melt-quenched amorphous InGaZnO₄ (quench rate 3 K/ps), O atom (bonded to 1 In, 1 Ga and 2 Zn; 2.64 Å from the defect) at an O vacancy holding one H (charge -1; as H on metal; the missing O was bonded to 2 In and 1 Zn; nearest metals Zn at 1.4 Å, Ga at 1.5 Å, In at 2.4 Å, Zn at 2.9 Å and Zn at 3.5 Å) by LAK on r2SCAN geometries (remark: such values missed their lab check; a learned potential made the glass; metals trap two of the electrons, and in HSE06 such forms are almost never as stable as charge +1) → NQCC C_Q for ¹⁷O 2.28 MHz
F-for-O substitution at the (100) 180° domain wall of tetragonal PbTiO₃, coherently strained on SrTiO₃, defect in the +1 charge state at (0.5, 0, 0.5) of the non-polar reference cell, areal defect density on the wall 1/65 Å⁻², flat-wall migration by r2SCAN+rVV10 (remark: not checked against measurements; uncorrected for its images' field, which can attract the wall) → Ea for the wall step through the defect, easier direction 0.430 eV, harder-direction activation barrier for a domain-wall step across the defect 0.430 eV, highest overall energy barrier for domain-wall motion past the defect in the easier direction 0.430 eV, largest overall uphill energy for the domain wall to get past the defect, harder of the two directions 0.430 eV
clean tungsten (110) surface, reaction HfCp2Cl2 → Hf(C5H5)2Cl* + Cl* (HfCp2Cl2 = dichlorobis(cyclopentadienyl)hafnium) at a full inhibitor layer of acetylacetone (enol) (bound by Hacac → C5H7O2* + ½ H2; 2.7 per nm²), A = 1.48 nm², P = 10 Pa by transition-state theory on rev-vdW-DF2//r2SCAN+rVV10 (remark: not checked against measurements; a product has no bond to the surface, and might desorb; other bonds change too; the inhibitors move aside, over an unknown barrier; the product can fall back, so it assumes a further step that takes 1 s; with estimated vibrations) → log10 of the net rate per site in s⁻¹ at 150 °C, ignoring competing reactions -16.3, log10 of the net rate per site in s⁻¹ at 250 °C, ignoring competing reactions -16.0, log10 of the net rate per site in s⁻¹ at 350 °C, ignoring competing reactions -15.8
lone Ru adatom on two epitaxial Rh monolayers strained to the in-plane lattice of the underlying Ir(111) by PBEsol (remark: functionals disagree on its spin; the added element's arrangement is assumed) → nearest-neighbour distance to Rh at the preferred adsorption site 2.33 Å, adatom height at the lowest-energy site, relative to the outermost atom of the clean surface 1.58 Å, net Bader charge at the lowest-energy adsorption site 0.17 e, abs(μ_spin) on the adatom (Hirshfeld, lowest site) 0.00 μ_B, E_hcp − E_fcc -0.200 eV
gas-phase EI fragmentation OsH₂ + e⁻ → [OsH]⁺ + H + 2e⁻ by CCSD(T)//ωB97X-D3(BJ) (remark: not checked against measurements) → thermochemical onset at 0 K 10.90 eV
adlayer of iPr-dad on Ni(111), 1.32 nm² cell, iPr-dad: 1,4-diisopropyl-1,4-diazabutadiene by optB88-vdW//rev-vdW-DF2 (remark: not checked against measurements) → average adsorption energy per adsorbate at a coverage of 0.8 nm⁻² (negative if bound) -2.66 eV, average adsorption energy per adsorbate at a coverage of 1.5 nm⁻² (negative if bound) -2.50 eV, average adsorption energy per adsorbate at a coverage of 2.3 nm⁻² (negative if bound) -1.88 eV
adsorbed MoO₂Cl₂ on Si(111):Cl with every surface Si site bearing one Cl, molecular adsorption, coverage 0.87 nm⁻² by r2SCAN+rVV10 (remark: not checked against measurements) → E_slab+ads − E_slab − E_ads,free -0.31 eV
alpha-Al2O3 [R-3c], Ru on Al's site, in the growth that favours it most, with chemical potentials relative to the elements of 0 eV for Ru and -5.57 eV for Al by r2SCAN with HSE06 band edges (remark: an unsure finite-size correction; not checked against measurements) → formation energy E_f of the defect with charge -4 for a Fermi level at the top of the valence band 29.82 eV, formation energy E_f of the defect with charge -5 for a Fermi level at the top of the valence band 37.42 eV
α-cristobalite SiO2(101) with 2.4 OSiMe3 and 2.4 OH per nm², band of the antisymmetric C-H stretch of CH3 bonded to Si (24 modes per cell), 1.6 nm² cell by r2SCAN+rVV10 (remark: such values missed their lab check in r2SCAN+rVV10; one of several forms of this termination) → intensity-weighted band centre (harmonic) 3103 cm^-1, anharmonic frequency (Morse estimate) 2976 cm^-1, harmonic vibrational frequency upon H-to-D isotopic substitution 2294 cm^-1
perovskite polymorph of CaZrO₃, (111) film biaxially strained by -2%, P21/c structure, pseudo-cubic cell with a ≤ b ≤ c, single domain, clamped at constant strain, 0 K by r2SCAN+rVV10 with PBEsol's Born charges and ε∞ (remark: not checked against measurements) → Tr(ε_static)/3 32.1, total (electronic + ionic) out-of-plane dielectric constant 36.3, static dielectric tensor component εaa 40.8, static εr along b 27.7, static permittivity parallel to the c axis 27.7
CN* adlayer on hexagonal MoSi₂(101̄1) (Si termination), 1.07 nm² surface supercell by rev-vdW-DF2 (remark: not checked against measurements; the surface itself rearranges; at best metastable in rev-vdW-DF2; lies above a mixture of thinner and denser layers in rev-vdW-DF2; may be far too high, as forms that rebuild the surface were set aside) → ΔEf per adsorbate at θ = 9.4 nm⁻² (ref. CH₄(g), NH₃(g), H₂(g)) 2.57 eV, ΔEf per adsorbate at θ = 11.2 nm⁻² (ref. CH₄(g), NH₃(g), H₂(g)) 2.66 eV
Al₃Sc (scandium trialuminide) [No. 221], randomly located hydrogen interstitial defects (H_i), 5.8 for every 100 sites of the host lattice, starting from the site picked by a density functional theory search by PBEsol (remark: the interstitials may not be on their most stable site) → root mean square deviation (RMSD) of atomic positions from the lattice sites 0.06 Å, largest principal strain against the perfect crystal at equal volume (in any cell, uncertain by up to 2 points) 0.1 %, average interstitial–Al coordination number 2.1, average interstitial–Sc coordination number 2
cubic boron nitride, C atom occupying a B lattice site (C_{B}), charge -1, atom: C with 3 N at 1.48 to 1.49 Å and 1 B at 1.61 Å, part of the defect by r2SCAN → ground-state q_Bader(C) 0.45 e
bare Cu(100), ordered monolayer of the carboxylic acid C5H10O2 (R-COOH → RCOO* + ½ H2, R = butyl), 4.51 molecules per nm², 2 per cell by optB88-vdW on rev-vdW-DF2 geometries (remark: not checked against measurements; noisy by about 0.05 eV) → WF of the uncoated surface 4.83 eV
isolated neutral V–Zn atom pair, lowest state found, referenced to the free atoms by scalar-relativistic CCSD(T) (remark: not checked against measurements; less sure, as one determinant describes the pair poorly) → interaction potential at an internuclear distance of 1.4 Å 16.59 eV
monoclinic HfO₂ (P21/c), epitaxially strained to the (001) plane of the polar phase at +2% biaxial strain, in its own lowest-energy orientation by r2SCAN+rVV10 (remark: not checked against measurements) → energy referenced to the polar Pca21 film -77.5 meV per formula unit